Q: What does r²SCAN+rVV10 give for CuV$_{2}$F$_{12}$ [P$\bar{1}$, triclinic]?
A: The net moment μ$_{net}$ of the free-standing layer is 1 μB per formula unit, the monolayer thickness excluding van der Waals radii is 7.11 angstrom, the interlayer spacing in the crystal is 8.13 angstrom and the shortest distance between atoms in adjacent layers is 2.81 angstrom.

Task: estimate the r²SCAN+rVV10 result for C32H30Mn2N2O10 [P-1].
Answer: net moment μ$_{net}$ of the free-standing layer 0.00 μB per formula unit, monolayer thickness excluding van der Waals radii 11.75 angstrom, interlayer spacing in the crystal 6.49 angstrom and shortest distance between atoms in adjacent layers 1.75 angstrom

Q: What does r²SCAN+rVV10 give for EuV$_{2}$O$_{2}$F$_{8}$ [P$\bar{1}$, triclinic]?
A: The net moment μ$_{net}$ of the free-standing layer is 7 μB per formula unit, the monolayer thickness excluding van der Waals radii is 6.31 angstrom, the interlayer spacing in the crystal is 6.36 angstrom and the shortest distance between atoms in adjacent layers is 2.69 angstrom.

Task: estimate the r²SCAN+rVV10 result for MnPd2Te6 [C2/m].
Answer: net moment μ$_{net}$ of the free-standing layer 3.03 μB per formula unit, monolayer thickness excluding van der Waals radii 3.00 angstrom, interlayer spacing in the crystal 5.96 angstrom and shortest distance between atoms in adjacent layers 3.58 angstrom

Task: estimate the r²SCAN+rVV10 result for Ni$_{2}$WSe$_{4}$ [I$\bar{4}$2m, tetragonal].
Answer: net moment μ$_{net}$ of the free-standing layer 2 μB per formula unit, monolayer thickness excluding van der Waals radii 2.67 angstrom, strain ε of the layer when freed from the bulk 0.0 %, interlayer spacing in the crystal 5.28 angstrom and shortest distance between atoms in adjacent layers 3.79 angstrom

Task: estimate the r²SCAN+rVV10 result for CrTeSe [C2/m, monoclinic].
Answer: net moment μ$_{net}$ of the free-standing layer 2.46 μB per formula unit, monolayer thickness excluding van der Waals radii 3.53 angstrom, interlayer spacing in the crystal 6.33 angstrom and shortest distance between atoms in adjacent layers 3.66 angstrom

Q: What does r²SCAN+rVV10 give for MnIrTe$_{4}$ [P2/m, monoclinic]?
A: The net moment μ$_{net}$ of the free-standing layer is 2.83 μB per formula unit, the monolayer thickness excluding van der Waals radii is 3.13 angstrom, the interlayer spacing in the crystal is 5.56 angstrom and the shortest distance between atoms in adjacent layers is 3.42 angstrom.

Q: What does r²SCAN+rVV10 give for U(BH$_{4}$)$_{4}$ [Cmcm, orthorhombic]?
A: The net moment μ$_{net}$ of the free-standing layer is 2 μB per formula unit, the monolayer thickness excluding van der Waals radii is 7.18 angstrom, the interlayer spacing in the crystal is 5.80 angstrom and the shortest distance between atoms in adjacent layers is 2.45 angstrom.

Task: estimate the r²SCAN+rVV10 result for CrTeI [Pmmn, orthorhombic].
Answer: net moment μ$_{net}$ of the free-standing layer 3.02 μB per formula unit, monolayer thickness excluding van der Waals radii 6.20 angstrom, interlayer spacing in the crystal 8.44 angstrom and shortest distance between atoms in adjacent layers 4.08 angstrom

Task: estimate the r²SCAN+rVV10 result for BaSrPdIn [R3m].
Answer: net moment μ$_{net}$ of the free-standing layer 0.44 μB per formula unit, monolayer thickness excluding van der Waals radii 4.02 angstrom, strain ε of the layer when freed from the bulk 0.7 %, interlayer spacing in the crystal 8.08 angstrom and shortest distance between atoms in adjacent layers 4.76 angstrom

Task: estimate the r²SCAN+rVV10 result for CuNiS$_{4}$ [C2/c, monoclinic].
Answer: net moment μ$_{net}$ of the free-standing layer 0.34 μB per formula unit, monolayer thickness excluding van der Waals radii 2.27 angstrom, interlayer spacing in the crystal 3.61 angstrom and shortest distance between atoms in adjacent layers 3.17 angstrom

Task: estimate the r²SCAN+U+rVV10 result for BeInVF$_{6}$ [P1, triclinic].
Answer: net moment μ$_{net}$ of the free-standing layer 2 μB per formula unit, monolayer thickness excluding van der Waals radii 3.94 angstrom, interlayer spacing in the crystal 5.67 angstrom and shortest distance between atoms in adjacent layers 3.04 angstrom

Task: estimate the r²SCAN+rVV10 result for Cr$_{2}$GeTe$_{6}$ [P$\bar{3}$1m, trigonal].
Answer: net moment μ$_{net}$ of the free-standing layer 5.63 μB per formula unit, monolayer thickness excluding van der Waals radii 3.33 angstrom, strain ε of the layer when freed from the bulk -6.9 %, interlayer spacing in the crystal 5.58 angstrom and shortest distance between atoms in adjacent layers 3.36 angstrom

Q: What does r²SCAN+rVV10 give for MnNbS$_{4}$ [P2/m, monoclinic]?
A: The net moment μ$_{net}$ of the free-standing layer is 3.81 μB per formula unit, the monolayer thickness excluding van der Waals radii is 2.85 angstrom, the strain ε of the layer when freed from the bulk is 0.0 %, the interlayer spacing in the crystal is 5.86 angstrom and the shortest distance between atoms in adjacent layers is 3.56 angstrom.

Q: What does r²SCAN+rVV10 give for Ca4AlN [Cmcm]?
A: The net moment μ$_{net}$ of the free-standing layer is 0.15 μB per formula unit, the monolayer thickness excluding van der Waals radii is 6.60 angstrom, the interlayer spacing in the crystal is 8.89 angstrom and the shortest distance between atoms in adjacent layers is 3.47 angstrom.

Task: estimate the r²SCAN+rVV10 result for CuPt$_{3}$O$_{8}$ [R$\bar{3}$m, rhombohedral].
Answer: net moment μ$_{net}$ of the free-standing layer 3 μB per formula unit, monolayer thickness excluding van der Waals radii 1.95 angstrom, strain ε of the layer when freed from the bulk -0.3 %, interlayer spacing in the crystal 4.22 angstrom and shortest distance between atoms in adjacent layers 2.94 angstrom